Task: estimate the scalar-relativistic r2SCAN result for a two-atom system of uncharged Li and Pt in free space (pair potential normalized to the Coulomb repulsion of the bare nuclei, lowest electronic state obtained) (remark: not checked against measurements; lacks spin-orbit coupling, which matters here).
Answer: φ(r = 0.7 Å) 0.0257, φ(r = 0.8 Å) 0.0175, φ(r = 0.9 Å) 0.0119, φ(r = 1 Å) 0.00794, φ(r = 1.1 Å) 0.00522 and φ(r = 1.2 Å) 0.00335